Simulation summary

Crystal  Space group  Method  Remark  Result
NdEr3S6  P21/m  r2SCAN  4f levels left out  gap slope with pressure -36.9 meV/GPa; calculated gap slope with log volume 2.93 eV; calculated least direct gap slope with log volume 2.93 eV; hydrostatic bulk modulus 79.5 GPa
Sb2Se  P-3m1  r2SCAN+rVV10  -  absorption of a small sphere in water (400 to 700 nm) 7.9 μm²/μm³; absorption of a small sphere in water (700 to 1350 nm) 2.4 μm²/μm³
SmPdIn  P-62m  r2SCAN  -  states at the Fermi level per eV per atom of its element (Sm 5d) 1.17; states at the Fermi level per eV per atom of its element (Pd 4d) 0.23; states at the Fermi level per eV per atom of its element (In 5s) 0.041; states at the Fermi level per eV per atom of its element (In 5p) 1.02
LaPdGe  P-6m2  r2SCAN  -  nearest neighbours (Pd–Ge) 2.58 Å; nearest neighbours (La–Ge) 3.14 Å; nearest neighbours (La–Pd) 3.17 Å
Pd12Au3Sn  P4/mmm  r2SCAN  -  permittivity at 633 nm (ε1) -10; permittivity at 633 nm (ε2) 17
Mg2Ga4Sn  P-1  r2SCAN  -  mean Bader basin volume (Mg) 7.4 Å³; mean Bader basin volume (Ga) 24.1 Å³; mean Bader basin volume (Sn) 32.5 Å³
AgCrSnSe2S2  Imm2  r2SCAN  -  elastic constant (C11) 103 GPa; elastic constant (C12) 41.9 GPa; elastic constant (C13) 53.5 GPa; elastic constant (C22) 123 GPa; elastic constant (C23) 62.5 GPa; elastic constant (C33) 94.6 GPa
Ba6IrAg  P-31c  r2SCAN  -  bulk modulus 12 GPa